First-principles data

orthorhombic SrNiPdGaSi [Pma2, No. 28], (2+2) SL by r²SCAN → average distance between Ni and its 4 nearest neighbours 2.389 Å